First-principles data

Compound  Case  Theory  Remark  Relative change in interlayer spacing from the bulk value for cation layers 1 and 2 (layer 1 at the surface, mean of the two faces) [%]  Relative change in interlayer spacing from the bulk value for cation layers 2 and 3 (layer 1 at the surface, mean of the two faces) [%]  Relative change in interlayer spacing from the bulk value for cation layers 3 and 4 (layer 1 at the surface, mean of the two faces) [%]
unsupported 6-cation-layer slab model of the (100) surface of cubic fluorite CeO2 (Fm-3m)  29 Å² surface cell with 1 O chemisorbed on each side of the slab in a peroxide configuration  r2SCAN+rVV10  not checked against measurements  0.3  0.3  0.1